Zr₃Te₂ [No. 139] by optB86b-vdW -> volumetric mass density 7.01 g/cm^3, energy above the convex hull of competing phases 54 meV/atom, Fermi-level density of states 0.56 per eV per atom
CaY2ZrTe6 [C2/m] by r2SCAN+rVV10 -> G-modulus 19 GPa, Young modulus 47 GPa
CuAl₃ [No. 123] by DFT-r2SCAN -> G-modulus 59 GPa, Young modulus 150 GPa
Sn₃SiO₄(PO₄)₂ [No. 1] by DFT-r2SCAN -> volumetric mass density 4.33 g/cm^3, energy above the convex hull of competing phases 43 meV/atom, cohesion energy 5.27 eV per atom
Li₂Sr₂Sn₂Te₅ [No. 164] by r2SCAN+rVV10 -> net spin moment 0.00 μB per atom
LiY(CN2)2 [Pbcn] by r2SCAN+rVV10 -> G-modulus 14 GPa, Young modulus 37 GPa
RbCa₂Mo₂ReO₁₂ [No. 13] by DFT-r2SCAN -> V/N 14.5 Å3/atom
Ru₂TaSn(112) surface [No. 139] by DFT-r2SCAN -> surface energy σ 1.60 J/m2
Hf4ZnPb2C2 [R3m] by DFT-r2SCAN -> ΔHf -0.53 eV per atom
ScAlO₃ perovskite, Hᵢ defect by r2SCAN, against HSE06's band edges -> donor level below the CBM 1.84 eV, energy of the defect's acceptor level (E_VBM = 0) 4.73 eV, deepest defect transition level, from the nearer of the VBM and CBM 1.84 eV, formation energy of H_i⁺ at the VBM relative to H₂ gas -1.36 eV
Zr₃InC₂Sb [No. 160] by DFT-r2SCAN -> G-modulus 67 GPa, Young modulus 170 GPa
Cs₈Zr₄Ti₆Si₆O₃₅Te [No. 1] by DFT-HSE06 -> calculated electronic band gap 3.73 eV